Calculated properties

r2SCAN meta-GGA predicts that TiGeO4 [No. 65] (temperature: 300, carriers: electrons, doping: 19) has an effective energy of the polar optical phonons of 80 meV and a longitudinal elastic constant cl (input to AMSET) of 412 GPa.